Q: What does rev-vdW-DF2 give for the surface reaction CH2CHCH(CH2)O_ads → CH2CH(O)CHCH_ads + H_ads on single-crystal Mo(110) (remark: not checked against measurements)?
A: The ΔE_rxn (species adsorbed separately) is -0.62 eV.

Q: What does rev-vdW-DF2//r2SCAN+rVV10 give for the reaction C6H9* + H2 → hexyne + H* at a full inhibitor layer of 3-hexyne (bound by hexyne → C6H9* + ½ H2; 3.2 per nm²) on clean ruthenium (0001) surface (cell footprint 1.57 nm²) (remark: r2SCAN+rVV10 missed its lab check on layers' densities and losses)?
A: The reaction energy to the adsorbed products, relative to the separated reactants is -0.87 eV, the net reaction energy with reactants and products at infinite separation is 1.53 eV and the by-product desorption energy is 2.40 eV.

Task: estimate the optB88-vdW//r2SCAN+rVV10 result for the reaction [C2H3O2]* + HfCl4 → Cl* + [C2H3O2]HfCl3* at a full inhibitor layer of acetic acid (bound by AcOH → C2H3O2* + ½ H2; 6.7 per nm²), less one molecule per cell, on bare Cu(111) (1.48 nm² cell) (remark: not checked against measurements).
Answer: reaction energy to the adsorbed products, relative to the separated reactants -1.72 eV

Task: estimate the r2SCAN+rVV10 result for the reaction MoF6 → MoF5* + F* at a full inhibitor layer of trimethoxy(propyl)silane (bound by Si(nPr)(OMe)3 → SiC5H13O2* + CH2O* + ½ H2; 2.0 per nm²), less one molecule per cell, on clean tungsten (110) surface (cell footprint 1.48 nm²) (remark: not checked against measurements; other bonds change too; the reference layer relaxed to a lower form).
Answer: reaction energy to the adsorbed products, relative to the separated reactants -4.95 eV

Task: estimate the rev-vdW-DF2//r2SCAN+rVV10 result for the reaction [C2H3O2]* + TiCl4 → Cl* + [C2H3O2]TiCl3 at a full inhibitor layer of acetic acid (bound by AcOH + OH* → C2H3O2* + H2O; 3.4 per nm²) on a-SiO2 with an OH site density of 4.1 sites/nm² (cell footprint 1.45 nm²) (remark: not checked against measurements; one patch of a glass that a learned potential made; the separated products may be too high; the slab has a lower form).
Answer: net reaction energy with reactants and products at infinite separation 0.25 eV

Task: estimate the optB88-vdW//rev-vdW-DF2 result for the surface reaction C2H2_ads → CHC_ads + H_ads on single-crystal Rh(111) (remark: not checked against measurements).
Answer: ΔE_rxn (species adsorbed separately) 0.40 eV

Task: estimate the rev-vdW-DF2 result for loss of one Cl atom from adsorbed Ta(CH3)3Cl2 to the surface, forming Ta(CH3)3Cl* and Cl*, on Si-terminated TaSi2(10-12) (remark: this method puts whole depositions too far uphill).
Answer: ΔE_rxn (species adsorbed separately) -0.13 eV

Task: estimate the optB88-vdW//rev-vdW-DF2 result for Ti(C6H6)(NH3)(a) → Ti(NH3)(a) + C6H6(a), TiN(100), N/Ti termination (remark: this method puts whole depositions too far uphill).
Answer: ΔE_rxn (species adsorbed separately) 1.43 eV

Task: estimate the r2SCAN+rVV10//rev-vdW-DF2 result for H loss from cyclo[CH2CH2CH2CHCH]* to the surface, giving cyclo[CH2CH2CHCHCH]* + H*, on Ir(211) (remark: not checked against measurements).
Answer: ΔE_rxn (species adsorbed separately) -0.76 eV

Task: estimate the optB88-vdW//r2SCAN+rVV10 result for the reaction [CHO2]* + MoO2Cl2 → Cl* + [CHO2]MoO2Cl* at a full inhibitor layer of HCOOH (bound by HCOOH + OH* → CHO2* + H2O; 4.5 per nm²) on a-Al2O3 with an OH site density of 7.2 sites/nm² (cell footprint 1.11 nm²) (remark: not checked against measurements; one patch of a glass that a learned potential made; other bonds change too; the slab has a lower form).
Answer: reaction energy to the adsorbed products, relative to the separated reactants -0.58 eV

Q: What does rev-vdW-DF2//r2SCAN+rVV10 give for the etch step (*N)2(*NH)Si(NH2) + HCl(g) → (*N)(*NH)SiCl(NH2) + *NH (HCl breaking the Si-N back bond (to *N)) on β-Si3N4(0001) with a NH2 coverage of 6.0 nm⁻² and a NH coverage of 6.0 nm⁻² (simulation cell with a 1.50 nm² cross-section parallel to the surface) (remark: not checked against measurements)?
A: The reaction energy from the separated reactants to the product is 0.57 eV.

Task: estimate the RPBE//rev-vdW-DF2 result for the reaction CH3C(CH)CH* → CH3CCH* + CH* on Al/Rh-terminated RhAl(110) (remark: not checked against measurements).
Answer: ΔE_rxn (species adsorbed separately) 0.22 eV